Computed values

PBEsol predicts that monoclinic La₃Y₃Bi₃Te₂Se [Cm] (at 3 GPa) has a density of states within about 0.4 eV of the Fermi level of 0.453 states/eV per atom.

HSEsol predicts that tetragonal Ca₃MgRh₄N₄ [I4/mmm] has a density of states within about 0.4 eV of the Fermi level of 0.323 states/eV per atom, a highest zone-centre vibration of the computed cell of 864.0 cm⁻¹ and an energy of mixing from CaRhN and MgRhN in the P4/mmm structure of 45.58 meV/atom.